Cd3Zn2S2Te3 [No. 8], H_i[0] center, 30-site supercell
functional: r2SCAN
remark: doubtful: the moment doesn't fit the electron count, so bands are partly filled on this k-mesh
net spin magnetization integrated over the cell: 0.778 μ_B
largest single-site spin moment (m_max): 0.100 μ_B

Sc2InAl5N8 [No. 6], V_Al[0] center (site 2 of 5), 32-site supercell
functional: BLYP
net spin magnetization integrated over the cell: 3 μ_B
largest single-site spin moment (m_max): 0.741 μ_B

Cs2As3 [No. 69], Si_As center (site 2 of 2), 1 in every 18 substituted
functional: r2SCAN+rVV10
net spin magnetization integrated over the cell: 1 μ_B
largest single-site spin moment (m_max): 0.172 μ_B

wolframite-type MgMoO4 [P2/c], P substituting for O (next to 1 Mg and 2 Mo), 6.25% P
functional: BLYP
net spin magnetization integrated over the cell: 1 μ_B
largest single-site spin moment (m_max): 0.650 μ_B

WMoS4 [Cm], Bi substituting for Mo (site 1 of 2), 1 in 6
functional: rVV10
remark: doubtful
net spin magnetization integrated over the cell: 0.294 μ_B
largest single-site spin moment (m_max): 0.088 μ_B

monoclinic Ga2S3 [Cc], Cd substituting for Ga (site 2 of 2), 1 in 12
functional: r2SCAN
remark: doubtful
net spin magnetization integrated over the cell: 0.333 μ_B
largest single-site spin moment (m_max): 0.084 μ_B

CuSiO3 [No. 51], Sn_Si center, 25% Sn substitution
functional: rSCAN
remark: not the ground state
net spin magnetization integrated over the cell: 4 μ_B
largest single-site spin moment (m_max): 0.683 μ_B

K3PtH5 [No. 127], Fe_Pt center, 1 in every 4 substituted
functional: TASK
net spin magnetization integrated over the cell: 2 μ_B
largest single-site spin moment (m_max): 2.141 μ_B

MgZn5SSe5 [No. 8], Sb_Zn center (site 1 of 5), 1 in every 15 substituted
functional: PBEsol
net spin magnetization integrated over the cell: 1 μ_B
largest single-site spin moment (m_max): 0.323 μ_B

CaF2 [P-62m], neutral Ca vacancy (site 1 of 2), 27-atom cell
functional: r2SCAN+D3(BJ)
net spin magnetization integrated over the cell: 2 μ_B
largest single-site spin moment (m_max): 0.280 μ_B

cubic spinel CuRh2O4, V_Rh[0] center, 28-site supercell
functional: HISS
net spin magnetization integrated over the cell: 7 μ_B
largest single-site spin moment (m_max): 0.808 μ_B

Cd4Zn3SeTe6 [No. 160], Bi_Te center (site 3 of 6), 1 in every 18 substituted
functional: SOGGA
remark: doubtful: the moment doesn't fit the electron count, so bands are partly filled on this k-mesh
net spin magnetization integrated over the cell: 0.556 μ_B
largest single-site spin moment (m_max): 0.118 μ_B